Computed values

B20 PdAl
functional: r²SCAN+rVV10
remark: doubtful
density of states within about 0.4 eV of the Fermi level: 0.212 states/eV per atom

hexagonal Sc5Ge3 in P6_3/mcm
functional: SOGGA11
density of states within about 0.4 eV of the Fermi level: 0.681 states/eV per atom

rhombohedral Ti4Co3Pd in R-3m, (11-20) face, t_film = 8.5 Å
functional: PBEsol
mean distance to the nearest neighbour: 2.432 Å
distance between the film's outermost nuclei: 6.483 Å
shortest distance between two atoms: 2.293 Å

La3AuS6 in P-1, (110) surface, 7.1 Å film
functional: HSE06
calculated band gap: 1.73 eV

O1-nickel dioxide, indium on the nickel site, site fraction 1/9
functional: r²SCAN+rVV10
substitution energy: 0.93 eV

triclinic Pt5S4Se3Te3 in P1, arsenic on the sulfur site (site 4 of 4), site fraction 1/8
functional: rVV10
substitution energy: 0.36 eV

monoclinic mercuric oxide in C2/c
functional: r²SCAN+D3(BJ)
lattice constant a: 6.359 Å
lattice constant b: 3.519 Å
lattice constant c: 6.566 Å
density: 11.07 g/cm³
mean distance to the nearest neighbour: 2.060 Å
mean distance from Hg to its 2 nearest neighbours: 2.060 Å
expt.: HgO (Pnma): density = 11.14 g/cm³ (298 K)

orthorhombic Pb2SBr2 in Cmcm, nanosheet, thickness of 2 layers
functional: mBEEF
ionization energy: 5.68 eV

monoclinic CoIrPt4Al8 in C2/m
functional: MACE-MPA-0 (machine-learned potential)
shear modulus (Hill average): 74.60 GPa
Young's modulus (Hill average): 195.1 GPa
highest zone-centre vibration of the computed cell: 344.3 cm⁻¹
energy of mixing from CoPt2Al4 and IrPt2Al4 in the R-3m structure: -1.558 meV/atom
Poisson's ratio (Hill average): 0.308
longitudinal speed of sound in a polycrystal: 5.253 km/s

cubic CrAg3Se4 in P-43m
functional: r²SCAN+rVV10
density of states within about 0.4 eV of the Fermi level: 0.539 states/eV per atom
spin polarisation near the Fermi level: 34.54 %
largest spin moment on one atom: 2.125 μB

tetragonal HfZrBi in I4mm, (110) face, t_film = 10.6 Å
functional: optB86b-vdW
remark: doubtful: it includes the strain energy of another functional's geometry
surface energy: 1.42 J/m2

tetragonal BaCaTe4 in P4/nbm, (100) face, t_film = 3.4 Å
functional: HSE06
surface energy: 0.44 J/m2

monoclinic Ge4SSe3 in Pc, chlorine on the selenium site (site 2 of 3), site fraction 1/12
functional: HSE06
remark: doubtful: it includes the strain energy of another functional's geometry
substitution energy: 0.70 eV

trigonal CoPt in P-3m1, (10-10) face, t_film = 6.9 Å
functional: HSE06
remark: doubtful: the cells may differ in a second way, such as a distortion that only some of them made, so their differences needn't come from the stated change
density of states within about 0.2 eV of the Fermi level: 0.392 states/eV per atom
spin polarisation near the Fermi level: -38.20 %
largest spin moment on one atom: 2.258 μB

MoWIn2O8 in P-1
functional: SevenNet-0 (machine-learned potential)
transverse speed of sound in a polycrystal: 2.946 km/s
elastic Debye temperature: 421.6 K

HgGePAs in Cc
functional: HSE06
calculated band gap: 0.28 eV

rhombohedral Rh2NiAl4 in R-3m, (10-11) face, t_film = 14.1 Å
functional: r2SCAN
density of states within about 0.2 eV of the Fermi level: 0.328 states/eV per atom

monoclinic MgZnIn2As2Se2 in Pm
functional: HSE06
calculated band gap: 1.18 eV

PtPd3In4 in R3
functional: HSE06
density of states within about 0.4 eV of the Fermi level: 0.243 states/eV per atom

monoclinic BaRuO4 in P2_1/c
functional: HSE06
lattice constant a: 7.295 Å
lattice constant b: 7.867 Å
lattice constant c: 9.103 Å
β of the conventional cell: 126.5 °

ilmenite-type zinc metatitanate in R-3, magnesium on the titanium site, site fraction 1/8
functional: TASK
net spin moment of the cell: 2 μB
largest spin moment on one atom: 0.203 μB

monoclinic Ca2ScCu9 in C2/m, (100) face, t_film = 12.2 Å
functional: HSE06
work function: 3.17 eV

trigonal TiPdGe in P31m
functional: SCAN+rVV10
remark: doubtful: the average over energy may be far from the value at the Fermi level itself, and can even change the other way
density of states within about 0.4 eV of the Fermi level: 0.576 states/eV per atom

monoclinic MnAsS4 in C2/m, nanosheet, 1 layer thick
functional: HSEsol
density of states within about 0.2 eV of the Fermi level: 0.142 states/eV per atom
spin polarisation near the Fermi level: -8.48 %
largest spin moment on one atom: 3.133 μB

In3GaAl2N6 in C2, (100) surface, 5.0 Å film
functional: HSE06
ionization energy: 5.63 eV

GeHfO3 in R3m, Ta substituting for Hf, 1 in 9
functional: GAM
remark: doubtful: it includes the strain energy of another functional's geometry
substitution energy: 3.70 eV

monoclinic NaAsS2 in C2/c, (001) face, t_film = 11.0 Å
functional: vdW-DF2
ionization energy: 5.50 eV

1T-hafnium ditelluride in P-3m1, lanthanum on the hafnium site, site fraction 1/9
functional: SCAN
density of states within about 0.4 eV of the Fermi level: 0.203 states/eV per atom

orthorhombic Ba2CdSe3 in Pnma
functional: MS0
calculated widest gap near the Fermi level: 2.150 eV
calculated gap between filled and empty levels: 2.150 eV

epsilon-iron, gallium substitutional, site fraction 1/36
functional: r2SCAN
remark: doubtful: the cells may be in different spin or electronic states, so their differences needn't come from the stated change
mean distance from the doped site to its 12 nearest neighbours: 2.597 Å

monoclinic CaAuBiSe3 in P2_1/m, (010) face, t_film = 8.1 Å
functional: GW (G0W0 from PBEsol)
calculated smallest direct gap: 2.168 eV

GdNiAl4Ge2 in R-3m, Si substituting for Ge, 1 in 8
functional: r2SCAN
remark: doubtful
spin polarisation near the Fermi level: 5.32 %